Calculations on YLiGa [C2/m] with r²SCAN yield an electronic DOS in a window of about ±0.2 eV centered on the Fermi energy of 0.464 states/eV per atom, a polycrystalline shear modulus in the Voigt-Reuss-Hill approximation of 24.85 GPa, a VRH Young's modulus of 64.33 GPa, a ν_VRH of 0.294, a longitudinal wave velocity of the polycrystalline aggregate of 4.393 km/s and a transverse acoustic velocity v_T in polycrystalline form of 2.372 km/s. Calculations on CaCdAs [C2/m] with r²SCAN yield a transverse acoustic velocity v_T in polycrystalline form of 2.316 km/s and a Debye temperature derived from elastic moduli of 260.0 K. With r²SCAN, we obtain for Tl2ZnF4 [I4/mmm] (biaxial ε_∥ = +2%, (001) plane) a strong-absorption onset (α = 10 μm⁻¹) of 4.378 eV, a reflectance at 589 nm of 9.870 %, an index of refraction n for 589 nm light of 1.916, a k (589 nm) of 0.000, an index of refraction n for 193 nm light of 1.880 and a k (193 nm) of 0.731. With r²SCAN, we obtain for Au2Ge [Fm-3m] (remark: doubtful) a density of 13.37 g/cm³. With r²SCAN-L, we obtain for NbNi [P4/mmm] (using the NbPd cell parameters) an electronic DOS in a window of about ±0.2 eV centered on the Fermi energy of 1.044 states/eV per atom, an avg. Fermi velocity v_F of 3.710 10⁵ m/s and a maximum spin magnetic moment on a single atom of 0.024 μB. With HSE06+D3, we obtain for Kr [Fm-3m] (biaxial ε_∥ = +3%, (111) plane) an a-axis lattice constant of 6.113 angstrom, a density of 2.439 g/cm³, a ⟨d_NN⟩ of 4.264 angstrom, a shortest Kr nearest-neighbour distance of 4.264 angstrom and a distance from krypton to the furthest atom in its first coordination sphere of 4.380 angstrom. Experimentally, unstrained Kr (fcc, Fm-3m) has a = 5.68 Å (82 K). Experimentally, unstrained Kr (solid, Fm-3m) has a density of 2.801 g/cm³ (115.76 K, solid at melting point). Calculations on InGa2 [I4/mmm] (biaxial ε_∥ = +3%, (001) plane) with LDA yield a calculated band gap of 0.00 eV. Calculations on B11 TiAu [P4/nmm] ((110) biaxial strain, ε_∥ = +3%, ε_⊥ = 0) with AM05 yield a calculated band gap of 0.00 eV. Calculations on Ta8GaP3 [P422] with SevenNet-l3i5 (machine-learned potential) yield a polycrystalline shear modulus in the Voigt-Reuss-Hill approximation of 71.06 GPa, a VRH Young's modulus of 191.1 GPa, a c11 of 294.6 GPa, a c12 of 158.9 GPa, a c13 of 172.1 GPa and a c33 of 253.4 GPa. With HISS, we obtain for Ca6SnSiNF [F-43m] a ν_VRH of 0.162, a longitudinal wave velocity of the polycrystalline aggregate of 6.056 km/s, a transverse acoustic velocity v_T in polycrystalline form of 3.847 km/s and a Debye temperature derived from elastic moduli of 445.4 K. Calculations on AlIn3S4 [C2/m] (Cm ordering, 0% unlike pairs) with GGA-PBEsol yield an atomic volume of 22.5 Å^3/atom. Calculations on body-centered cubic Mo (uniaxial strain ε = -1.2% along [001]) with SG4 yield an electronic DOS in a window of about ±0.2 eV centered on the Fermi energy of 0.609 states/eV per atom, an avg. Fermi velocity v_F of 8.055 10⁵ m/s, an energy relative to the unstrained structure of 3.382 meV per atom and a tension-positive uniaxial stress of -5.378 GPa.